With r²SCAN+rVV10, we obtain for Rb2Cu2SeS (P-6m2) a density of 4.68 g/cm³, an energy above competing phases of 39 meV/atom and a cohesive energy of 3.40 eV/atom.
Calculations on LaBi2Te4I (R3m) with optB86b-vdW yield a density of 6.58 g/cm³.
Calculations on trigonal I1 Mg1 Sb1 Zn1 (P-3m1) with r²SCAN yield a density of 4.92 g/cm³, an energy above competing phases of 26 meV/atom and a cohesive energy of 2.31 eV/atom.
With r²SCAN, we obtain for CsRbZrTe3 (P21/c) a density of 4.71 g/cm³, an energy above competing phases of -4 meV/atom and a cohesive energy of 3.58 eV/atom.